Simulation summary

According to B3LYP-D4/C-PCM with no outer waters, the neutral complex [MoO2(O2)(H2O)2] in water (roughly trigonal prismatic, singlet, ligand bound by 2 O; ligand, in any protonation state: peroxide) has an internuclear distance between the most positively charged H and the O bonded to it of 0.974 Å, a ZPVE of 166.3 kJ mol⁻¹ and a number of atoms directly bonded to the molybdenum atom of 6.

At the PBEsol ΔSCF on r2SCAN geometries level, an Ag-on-Si substitution in β-Si3N4 (P63/m) (charge -3, atom: Si with 4 N at 1.62 to 1.77 Å, 3.0 Å from the defect) (remark: such values missed their lab check; the frozen core may make Si's shifts 10 to 20% too large) shows a Si 2p core-level shift (CLS) referenced to the ideal bulk crystal of -2.08 eV.

At the HSE06 (relaxed in HSE06) level, interstitial F in a non-crystalline In-Ga-Zn mixed oxide (In:Ga:Zn = 2:1:1 by moles of metal) (EF = E_CBM, μ = ½E(F2)) (remark: a learned potential made the glass; not checked against measurements) shows a standard deviation of the site-dependent formation energy for the charge state q = -1 of 0.18 eV.

At the scalar-relativistic r2SCAN level, a pair of neutral Fe and Tc atoms in vacuum (lab energies for Fe on stationary Tc, classical scattering off the repulsive wall of the lowest electronic state found) (remark: not checked against measurements) shows a nuclear stopping power per unit atomic number density at 157 eV of 258 eV Å², a nuclear stopping power per unit atomic number density at 471 eV of 509 eV Å², a nuclear stopping power per unit atomic number density at 1570 eV of 984 eV Å² and a nuclear stopping power per unit atomic number density at 4711 eV of 1570 eV Å².

According to one-shot HSE06 on r2SCAN+rVV10 orbitals and geometries, an unsupported (0001) slab of corundum-type α-Al2O3 (space group R-3c) containing 12 cation layers (orientation given in the axes of a 4.8 × 4.8 × 13.0 Å cell, both faces clean) (remark: not checked against measurements) has an E_surf (mean of both faces) of 1.74 J/m2 and an energy relative to the bulk α (corundum, R-3c) phase of 176.8 meV per cation.

According to r2SCAN, an O atom (bonded to 3 Ga; 3.90 Å from the defect) at interstitial H (charge -1; as H on metal; nearest metals Ga at 1.6 Å, Ga at 2.1 Å, Ga at 2.8 Å, Ga at 2.8 Å and Ga at 3.5 Å) in glassy Ga2O3 (remark: such values missed their lab check; a learned potential made the glass; usually not the lowest form at this charge) has a C_Q(¹⁷O) of 4.74 MHz and an asymmetry parameter η of the electric field gradient tensor of 0.32.

According to binary-encounter-Bethe (BEB) theory on Hartree-Fock orbitals with an ωB97M-V threshold, gaseous HMe-amd (name: N,N'-dimethylacetamidine) (remark: not checked against measurements) has a kiz (Maxwellian, Te = 2 eV) of 4.4e-16 m³/s, a kiz (Maxwellian, Te = 3 eV) of 3e-15 m³/s, a kiz (Maxwellian, Te = 5 eV) of 1.8e-14 m³/s and a kiz (Maxwellian, Te = 10 eV) of 9.5e-14 m³/s.

According to HSE06, a Si atom (bonded to 4 C at 1.78 to 1.90 Å; bonded to the added C; 5.1 Å into the 4H-SiC from the interface) at interstitial C (charge 0; spin moment 2 μB; 6.4 Å into the 4H-SiC from the interface) in a stack of SiO2/4H-SiC(11-20) (remark: one small model of the interface) has an IAO partial charge on Si in the ground state of 1.09 e.

At the HSE06 level, interstitial In diffusion in zinc blende SiC (path: the lowest for long-range travel, charge +3) (remark: not checked against measurements) shows a migration barrier Em of 3.69 eV, a pressure derivative of the migration barrier, dE_m/dP of 2.0 Å^3, a strain derivative of the migration barrier for biaxial strain in the (001) plane (tensile positive), minimum over orientations of -145 meV/%, a strain derivative of the migration barrier for biaxial strain in the (001) plane (tensile positive), maximum over orientations of 14 meV/%, a min. dE_m/dε over orientations (uniaxial stress ∥ [110], tensile ε > 0) of -181 meV/% and a highest change in migration barrier per unit tensile strain over all orientations, uniaxial stress along [110] of 88 meV/%.

According to r2SCAN+rVV10//rev-vdW-DF2, SiH2N(CH3)2* dissociation to SiHN(CH3)2* + H* over Si-terminated TiSi(210) (lattice constants b < c < a) (remark: not checked against measurements) has a reaction energy E_rxn, non-interacting separate adsorbates of 0.16 eV.

According to transition-state theory on rev-vdW-DF2//r2SCAN+rVV10, the reaction O-H* + Hf(NEtMe)4 → O-Hf(NEtMe)3* + HNEtMe (first ligand exchange) on hydroxylated hexagonal La2O3(0001), with 10.0 OH per nm² (1.20 nm² cell) (remark: r2SCAN+rVV10 missed its lab check on barriers; crowded by its periodic images) has a log10 of the rate constant in s⁻¹ from the adsorbed state at 100 °C of 10.7, a log10 of the rate constant in s⁻¹ from the adsorbed state at 200 °C of 11.1, a log10 of the rate constant in s⁻¹ from the adsorbed state at 300 °C of 11.4 and a log10 of the rate constant in s⁻¹ from the adsorbed state at 400 °C of 11.6.

According to ωB97M(2) with measured sublimation enthalpies, the reaction Rh(C2H4)2(acac)(g) + 3/4 chd(g) → Rh(s) + 5/4 C6H6(g) + 2 C2H4(g) + 2 CO(g) + 11/4 H2(g) (acac: acetylacetonate, chd: 1,3-cyclohexadiene) (remark: the same calculation in ωB97M-V missed its lab check) has a ΔH(298 K) of reaction of 1.90 eV.

At the r2SCAN+rVV10 level, an isolated slab with 6 metal-atom layers built from bulk ferroelectric Pca21 ZrO2 in the (001) orientation (polar axis c, 1×2 cell, with 2 × (OH⁻ added on the positive face and H⁺ added on the negative face), doped with 2 N for O and 1 O vacancy per 53 Å² cell, dopants in the middle layers) (remark: not checked against measurements; the doped film is only metastable; sensitive to the arrangement of H; the k-mesh can miss a band edge) shows an ionisation energy EI on the P+ side of 5.58 eV, an ionization energy of the negative polar surface of 4.49 eV, an electron affinity of the positive polar surface of 2.96 eV, an Eea (negatively polarised face) of 1.87 eV and a calculated band gap (counting any surface states) of 2.62 eV.

According to r2SCAN-D4//ωB97X-D3(BJ), the gas-phase ion-pair formation e⁻ + AlBr3(SMe2) → AlBr2(SMe2)⁺ + Br⁻ + e⁻ (remark: not checked against measurements) has a thermodynamic threshold (T = 0 K) of 7.13 eV.

At the PBEsol level, Ni at the (11-22)[1-100] symmetric tilt grain boundary in hcp Ru (1.06 solute atoms per nm²) (remark: the same calculation in r2SCAN missed its lab check) shows an E_seg at the most stable site (reference: most stable site in bulk Ru, negative = bound) of -0.18 eV.

At the r2SCAN-D4/SMD//B3LYP-D4 level, H2O + Si(OH)3(CH2OH) → CH3OH + Si(OH)4 (in water) (1 molar in pure water, molecules treated as undissociated, explicit solvent omitted) (remark: checked against only a few measurements) shows a Gibbs free energy of reaction at 25 °C of -122.8 kJ mol⁻¹.

At the PBE0-D3(BJ)/SMD//B3LYP-D4 with 12 explicit outer waters level, the aqueous equilibrium [B(OH)3] + C4H6O6 ⇌ [B(C4H4O6)(OH)] + 2 H2O (ligand, in any protonation state: L-tartrate) (remark: not checked against measurements, and ωB97M-V/SMD's mean absolute error on binding constants is 1.8 log units) shows a logarithmic equilibrium constant log K at 25 °C of -1.4.

At the rev-vdW-DF2//r2SCAN+rVV10 level, the reaction [C4H9S]* + TaCl5 → Cl* + [C4H9S]TaCl4 at a full inhibitor layer of butanethiol (bound by BuSH → C4H9S* + ½ H2; 6.1 per nm²), less one molecule per cell, on clean (111) facet of Cu (slab cell with a surface area of 1.48 nm²) (remark: not checked against measurements) shows a reaction energy to the fully separated products, referenced to the separated reactants of 0.16 eV.

According to transition-state theory on r2SCAN+rVV10, the reaction HfCp2Me2 → Hf(C5H5)2Me* + Me* (HfCp2Me2 = bis(cyclopentadienyl)dimethylhafnium) at a full inhibitor layer of ethanol (bound by EtOH → C2H5O* + ½ H2; 6.7 per nm²) on bare W(110) (1.48 nm² cell, gas at 10 Pa) (remark: not checked against measurements; its electronic state is in doubt; the inhibitors move aside, over an unknown barrier; with estimated vibrations) has a base-10 logarithm of the Arrhenius A factor for reaction from the adsorbed precursor state in s⁻¹ at 250 °C of 10.0 and a log k (base 10, k in s⁻¹) for the surface reaction from the adsorbed state at 250 °C of -22.0.

According to rev-vdW-DF2//r2SCAN+rVV10, the reaction Si2H6(g) → SiH3* + SiH3* (dissociative adsorption) at the two atoms of one dimer (bare Si and bare Si) on H-terminated Si(001)-(2×1) apart from the reaction site, with one subsurface Ga atom directly below the reaction site (lateral cell area of 2.36 nm²) (remark: not checked against measurements) has a pre-reaction adsorption energy, negative when bound of -0.43 eV and an E_rxn (product vs. separated reactants) of -1.89 eV.

At the HSE06 level, an O vacancy (charge +1; the missing O was bonded to 2 In and 1 Zn; nearest metals In at 2.1 Å, Zn at 2.5 Å, In at 2.5 Å, Ga at 3.1 Å and Ga at 3.6 Å) in low-density amorphous structure of InGaZnO4 at 4.75 grams per cubic centimetre (remark: not checked against measurements; a learned potential made the glass) shows an energy measured from the midpoint of the two neighbouring charge states' energies (never thermodynamically stable if positive) of 0.46 eV.

According to r2SCAN+rVV10//rev-vdW-DF2, CNC(CH3)NC(ads) → CNC(CH2)NC(ads) + H(ads) on CoSi(100) with mixed Co/Si termination (remark: not checked against measurements; the slab's lower magnetic state isn't used) has a reaction energy E_rxn, non-interacting separate adsorbates of 0.24 eV.

According to transition-state theory on rev-vdW-DF2//r2SCAN+rVV10, the reaction MoCl5 → MoCl4* + Cl* at a full inhibitor layer of acetylacetone (enol) (bound by Hacac + OH* → C5H7O2* + H2O; 3.3 per nm²), less one molecule per cell, on OH-terminated amorphous HfO2 (6.7 OH nm⁻²) (10 Pa gas pressure, 1.19 nm² cell) (remark: not checked against measurements; from a constrained structure, not a true saddle; one patch of a glass that a learned potential made; the top may be a constrained point on the way into the layer; with estimated vibrations) has a log k (base 10, k in s⁻¹) for the surface reaction from the adsorbed state at 400 °C of 7.1.

According to transition-state theory on rev-vdW-DF2//r2SCAN+rVV10, the reaction OH* + aniline → NHPh* + H2O on methylated amorphous SiO2 (a model of SiOCH), with 2.8 Si-CH3 and 1.4 OH per nm² (1.45 nm² cell, gas at 10 Pa) (remark: this method missed its lab check on sticking probabilities; one patch of a glass that a learned potential made; the slab may have a lower form; with estimated vibrations) has a log₁₀ of the net reaction rate per surface site (s⁻¹) at 150 °C, side reactions ignored of -11.6, a log₁₀ of the net reaction rate per surface site (s⁻¹) at 250 °C, side reactions ignored of -9.7, a log₁₀ of the net reaction rate per surface site (s⁻¹) at 350 °C, side reactions ignored of -8.4 and a log₁₀ of the net reaction rate per surface site (s⁻¹) at 450 °C, side reactions ignored of -7.4.

At the ωB97M-V/C-PCM//B3LYP-D4 level, aqueous Si-O scission with HCl as the etching species (Si(OSiH3)2F-OSiH3 cluster for SiO2) (3 further explicit waters, etchant at 1 mol/L, its parts already together, a second alternative to the lowest path found, associative path) (remark: this method missed its lab check) shows a largest free energy barrier at 25 °C measured from the reactants or any preceding minimum of 94.3 kJ mol⁻¹.

At the scalar-relativistic ωB97M-V level, a pair of neutral Nb and Ir atoms in vacuum (b = 0 trajectory on the lowest electronic state found, as a function of relative translational energy) (remark: not checked against measurements; lacks spin-orbit coupling, which matters here) shows a r_min at 1 eV of 1.686 Å, a r_min at 3 eV of 1.641 Å, a r_min at 10 eV of 1.535 Å, a r_min at 30 eV of 1.380 Å and a r_min at 100 eV of 1.163 Å.

At the r2SCAN level, La-substituted m-phase ZrO2 (P21/c) with a La cation fraction of 6.25% and a compensating O-vacancy fraction of 1.56% (in-plane lattice fixed to the polar phase's (111) plane at +3% biaxial strain, most stable orientation of this phase, one Zr30La2O63 special quasirandom structure) (remark: not checked against measurements) shows a short lattice constant of the pseudocubic cell of 5.054 Å, an intermediate pseudo-cubic cell parameter of 5.219 Å and a longest pseudocubic lattice constant of 5.392 Å.

According to ωB97M-V//r2SCAN+rVV10, pyridine adsorbed on Si(100)-(2×1), with one H on each dimer atom (molecularly adsorbed at 0.85 per nm²) (remark: not checked against measurements) has an electronic adsorption energy ΔE_ads, exothermic negative of -0.36 eV.

At the LAK on r2SCAN geometries level, a Ga atom (bonded to 4 O; 3.23 Å from the defect) at an O vacancy holding one H (charge -1; as H on metal; the missing O was bonded to 1 In, 1 Ga and 2 Zn; nearest metals Zn at 1.6 Å, In at 1.6 Å, Zn at 2.1 Å, Zn at 2.4 Å and Ga at 2.9 Å) in amorphous In-Ga-Zn oxide (In:Ga:Zn = 1:1:4) (remark: such values missed their lab check; a learned potential made the glass; it may ionize in a larger cell; metals trap two of the electrons, and in HSE06 such forms are almost never as stable as charge +1) shows a ⁷¹Ga C_Q of -7.7 MHz.

According to HSE06-D3//r2SCAN+rVV10, ethanethiol adsorbed on clean AlN(10-10) (molecularly adsorbed at 1.08 per nm²) (remark: not checked against measurements; at best metastable, as a reacted form is lower in r2SCAN+rVV10) has an electronic adsorption energy ΔE_ads, exothermic negative of -1.55 eV.

At the HSE06 on r2SCAN geometries level, an O atom (bonded to 3 In; 3.25 Å from the defect) at interstitial H (charge -1; as H on metal; nearest metals In at 1.8 Å, Ga at 1.8 Å, In at 3.1 Å, Ga at 3.1 Å and In at 3.4 Å) in amorphous oxide with a metal composition of In:Ga:Zn = 3:1:1 (remark: such values missed their lab check; a learned potential made the glass; usually not the lowest form at this charge) shows a C_Q(¹⁷O) of 5.88 MHz.

According to scalar-relativistic r2SCAN, an isolated pair of neutral Be and Mo atoms (lowest electronic state found, spin-unrestricted) has a net number of unpaired electrons at 1.5 Å of 2, a net number of unpaired electrons at 2 Å of 6 and a net number of unpaired electrons at 2.2 Å of 6.